Relaxed structures from a DFT study of the aqueous equilibrium [Zn(H2O)6]²⁺ + C5H10NO2S⁻ ⇌ [Zn(C5H10NO2S)(H2O)3]⁺ + 3 H2O; ligand, in any protonation state: L-methioninate

They can include metastable forms and fragments. Learned potentials proposed many of the starting structures.

A dissolved species (5 C, 16 H, 1 N, 5 O, 1 S and 1 Zn atoms, charge +1, singlet), relaxed in B3LYP-D4 in a continuum of water:
29
pbc="F F F"
Zn -0.455 0.682 -0.865
N 1.439 -0.2 -0.584
C 1.201 -1.644 -0.365
C 0.896 -1.947 1.116
C -0.516 -1.657 1.626
S -1.133 0.059 1.522
C 0.033 0.954 2.58
C 0.036 -2.124 -1.256
O -0.838 -1.251 -1.585
O -0.017 -3.329 -1.561
H 1.97 -0.063 -1.447
H 2.014 0.186 0.167
H 2.094 -2.221 -0.647
H 1.644 -1.423 1.734
H 1.066 -3.023 1.277
H -1.268 -2.242 1.075
H -0.591 -1.952 2.683
H -0.317 1.994 2.624
H 1.052 0.929 2.173
H 0.015 0.519 3.59
O 0.016 1.289 -2.917
O -2.475 1.298 -1.261
O 0.068 2.706 -0.342
H -0.32 0.659 -3.575
H -0.337 2.153 -3.186
H -2.605 1.588 -2.179
H -2.821 2.023 -0.715
H -0.653 3.242 0.03
H 0.803 2.796 0.287

A dissolved species (5 C, 14 H, 1 N, 4 O, 1 S and 1 Zn atoms, charge +1, singlet), relaxed in B3LYP-D4 in a continuum of water:
26
pbc="F F F"
Zn -1.193 0.407 0.559
N 0.708 1.19 0.868
C 1.219 1.472 -0.493
C 1.754 0.19 -1.167
C 0.745 -0.783 -1.781
S -0.508 -1.555 -0.69
C 0.505 -2.459 0.511
C 0.089 2.096 -1.338
O -1.108 1.783 -1.005
O 0.391 2.814 -2.305
H 1.354 0.582 1.378
H 0.646 2.059 1.406
H 2.045 2.196 -0.446
H 2.41 0.503 -1.995
H 2.402 -0.332 -0.445
H 0.144 -0.3 -2.566
H 1.283 -1.617 -2.254
H 1.099 -3.213 -0.023
H 1.159 -1.782 1.075
H -0.195 -2.956 1.197
O -3.24 0.718 0.618
O -1.417 -0.307 2.539
H -0.662 -0.811 2.884
H -3.641 0.949 -0.236
H -3.788 0.005 0.987
H -2.201 -0.852 2.721

A dissolved species (5 C, 18 H, 1 N, 6 O, 1 S and 1 Zn atoms, charge +1, singlet), relaxed in B3LYP-D4 in a continuum of water:
32
pbc="F F F"
Zn 0.027 -0.94 0.696
N -0.676 1.031 0.964
C -1.161 1.916 -0.124
C -0.162 2.014 -1.287
C -0.073 0.821 -2.238
S 0.82 -0.662 -1.654
C 2.52 -0.049 -1.539
C -2.581 1.549 -0.609
O -3.124 0.483 -0.19
O -3.119 2.364 -1.394
H 0.114 1.503 1.413
H -1.399 0.977 1.686
H -1.262 2.934 0.286
H 0.831 2.262 -0.88
H -0.461 2.88 -1.896
H 0.431 1.119 -3.168
H -1.071 0.449 -2.52
H 2.589 0.808 -0.858
H 2.871 0.227 -2.543
H 3.129 -0.877 -1.15
O 1.955 -0.414 1.601
O -0.628 -1.389 2.76
O -1.808 -1.746 0.004
O 0.741 -2.996 0.765
H 0.429 -3.575 0.051
H -2.223 -2.326 0.661
H -0.189 -2.177 3.119
H 2.725 -0.932 1.316
H -0.486 -0.696 3.424
H 1.922 -0.524 2.566
H -2.388 -0.924 -0.05
H 1.705 -3.108 0.787

A dissolved species (5 C, 16 H, 1 N, 5 O, 1 S and 1 Zn atoms, charge +1, singlet), relaxed in B3LYP-D4 in a continuum of water:
29
pbc="F F F"
Zn 0.703 -0.216 -0.794
N 0.307 1.828 -0.38
C 0.093 1.925 1.081
C -1.37 1.612 1.461
C -1.797 0.144 1.448
S -1.748 -0.617 -0.215
C -1.972 -2.36 0.215
C 1.043 0.954 1.813
O 1.41 -0.089 1.17
O 1.356 1.207 2.99
H 1.143 2.355 -0.643
H -0.469 2.262 -0.886
H 0.318 2.943 1.433
H -1.53 1.976 2.487
H -2.031 2.213 0.814
H -2.833 0.061 1.808
H -1.16 -0.464 2.108
H -1.18 -2.691 0.9
H -2.961 -2.5 0.673
H -1.916 -2.932 -0.721
O 2.729 0.266 -1.519
O 0.19 -0.363 -2.887
O 1.191 -2.295 -0.86
H 3.121 -0.391 -2.117
H 3.354 0.334 -0.778
H 0.958 -0.394 -3.482
H -0.349 0.377 -3.213
H 1.548 -2.601 -1.709
H 1.855 -2.545 -0.197

A dissolved species with 12 outer waters (5 C, 40 H, 1 N, 17 O, 1 S and 1 Zn atoms, charge +1, singlet), relaxed in B3LYP-D4 in a continuum of water:
65
pbc="F F F"
Zn 0.122 0.19 -0.146
N 1.853 -0.934 0.297
C 1.46 -2.35 0.431
C 0.965 -2.682 1.854
C -0.447 -2.239 2.238
S -0.836 -0.457 2.173
C 0.34 0.228 3.368
C 0.366 -2.675 -0.595
O -0.418 -1.721 -0.919
O 0.266 -3.841 -1.032
H 2.478 -0.853 -0.51
H 2.411 -0.646 1.108
H 2.319 -3.003 0.218
H 1.701 -2.285 2.57
H 0.988 -3.777 1.966
H -1.203 -2.701 1.587
H -0.663 -2.568 3.265
H 0.099 1.294 3.467
H 1.376 0.118 3.028
H 0.201 -0.271 4.337
O 0.995 0.771 -2.087
O -1.729 0.938 -0.909
O 0.561 2.176 0.476
H 0.995 0.055 -2.774
H 0.533 1.55 -2.455
H -1.536 1.782 -1.364
H -2.41 1.162 -0.218
H -0.087 2.524 1.143
H 1.483 2.304 0.812
O 3.683 -1.389 -2.326
H 2.861 -1.402 -2.861
H 3.83 -0.442 -2.135
O -4.255 -1.124 1.333
H -3.872 -1.552 2.113
H -3.814 -1.556 0.558
O -0.385 3.174 -1.95
H -0.494 4.107 -2.183
H 0.054 3.149 -1.073
O -3.094 -2.256 -0.885
H -2.127 -2.064 -0.955
H -3.489 -1.831 -1.661
O -3.51 1.486 1.03
H -4.31 1.97 0.72
H -3.805 0.562 1.234
O -1.448 2.961 2.101
H -2.231 2.457 1.768
H -1.687 3.894 2.001
O 1.257 -1.284 -3.811
H 0.642 -2.064 -3.792
H 1.396 -1.081 -4.748
O 3.215 2.275 1.008
H 3.455 2.033 0.076
H 3.65 3.123 1.185
O 3.594 1.396 -1.538
H 2.644 1.259 -1.784
H 3.938 2.039 -2.176
O -0.365 -3.484 -3.676
H -0.258 -3.699 -2.716
H -1.301 -3.251 -3.775
O -5.756 2.842 0.164
H -5.808 3.749 0.503
H -5.787 2.942 -0.801
O 3.975 0.01 2.405
H 3.743 0.876 1.995
H 3.678 0.085 3.323
